According to DFT (r2SCAN), NaAsTeO$_6$ in P$\bar{3}$1c, No. 163 has a magnetic moment of 0.0 μB/atom.